Computed values

Task: estimate the PET-OMat-S (machine-learned potential) result for hexagonal palladium monotelluride (-2.4% uniaxial strain along [0001]).
Answer: energy difference ΔE with respect to the unstrained lattice 3.707 meV per atom and axial stress under uniaxial loading (tensile positive) -2.346 GPa